Computed values

We ran GGA-PBEsol on hexagonal Au₃Cu₂Zn₃ in P-62m (remark: without LO-TO splitting) and found that its maximum zone-center phonon frequency (no LO-TO splitting) is 226 cm-1.
We ran r2SCAN meta-GGA on substitutional Se on the S site in cubic AgS₄Zr₂ in Fd-3m (1-in-32 replacement) and found that its DOS within ~0.4 eV of EF is 0.401 states/eV per atom.
We ran GGA-PBEsol on the (10-10) surface of CdSn3Se4 in R-3m (6.0 Å film) and found that its EA is 4.7 eV.
We ran GGA-PBEsol on the (11-20) surface of CdZn4Se2Te3 in R3m (8.4 Å film) and found that its EA is 3.7 eV.
When substitutional N on the C site (site 4 of 5) in rhombohedral ordered Ta₀.₇₅Nb₀.₂₅C in R-3m (12.5% N doping) is calculated with GGA-PBEsol, the DOS within ~0.4 eV of EF is 0.340 states/eV per atom.
We ran r2SCAN meta-GGA on substitutional Pb on the Ta site in monoclinic ordered Ta₀.₄Nb₀.₆Ru in P2/m (1-in-6 replacement) and found that its unit-cell edge length a is 6.951 angstrom, its unit cell dimension b is 3.086 angstrom, its unit cell dimension c is 7.452 angstrom, its average of the 8 shortest interatomic distances from the doping site is 2.739 angstrom and its change in average atomic volume is 0.747 %.
We ran HSE06 hybrid DFT on monoclinic C₃LuSc₃ in Cc and found that its ΔHf is -0.6 eV per atom.
We ran GGA-PBEsol on the (100) surface of Co5Pt4Ni4 in I4/m (9.2 Å film) and found that its surface energy σ is 2.6 J/m².